Calculated properties

r2SCAN-D4//ωB97X-D3(BJ) gives the formation of InCl2 and SiH3Cl from InCl3 and SiH3 via gas-phase abstraction an enthalpy of reaction at 298 K of -94.8 kJ/mol.